Simulation summary

compound & case & functional & remark & result \\
\hline
indium gallium oxide (amorphous, 1 In per 5 Ga) & O atom (bonded to 1 In and 3 Ga; to 1 In and 2 Ga without the defect; 3.20 Å from the defect) at interstitial H (charge -1; as a hydroxyl; nearest metals Ga at 2.6 Å, In at 2.7 Å, Ga at 2.8 Å, Ga at 3.1 Å and Ga at 3.2 Å) & LAK on r2SCAN geometries & such values missed their lab check; a learned potential made the glass; metals trap two of the electrons, and in HSE06 such forms are almost never as stable as charge +1; includes a lasting rearrangement of the glass & quadrupole coupling C_Q of ¹⁷O 3.20 MHz \\
indium gallium oxide (amorphous, 1 In per 2 Ga) & O atom (bonded to 1 In and 2 Ga; 3.19 Å from the defect) at an O vacancy holding two H (charge 0; as two H on metals; the missing O was bonded to 3 Ga; nearest metals Ga at 1.9 Å, Ga at 2.3 Å, Ga at 2.7 Å, Ga at 3.0 Å and Ga at 3.3 Å) & HSE06 on r2SCAN geometries & such values missed their lab check; a learned potential made the glass; includes a lasting rearrangement of the glass & quadrupole coupling C_Q of ¹⁷O 6.08 MHz \\
amorphous multicomponent oxide with In, Ga and Zn cations in a mole ratio of 3:2:1 & O atom (bonded to 1 Ga and 2 Zn; 3.80 Å from the defect) at an O vacancy (charge 0; the missing O was bonded to 2 In and 1 Ga; nearest metals In at 1.7 Å, In at 1.9 Å, Ga at 2.6 Å, Ga at 3.1 Å and Ga at 3.4 Å) & LAK on r2SCAN geometries & such values missed their lab check; a learned potential made the glass & quadrupole coupling C_Q of ¹⁷O 5.07 MHz \\
gallium zinc oxide (amorphous, 5 Ga per 1 Zn) & O atom (bonded to 2 Ga and 1 Zn; 3.50 Å from the defect) at interstitial H (charge -1; as H on metal; nearest metals Zn at 1.7 Å, Ga at 1.7 Å, Zn at 2.5 Å, Ga at 2.9 Å and Ga at 3.1 Å) & r²SCAN & such values missed their lab check; a learned potential made the glass; usually not the lowest form at this charge & quadrupole coupling C_Q of ¹⁷O -5.34 MHz; field-gradient asymmetry η 0.47 \\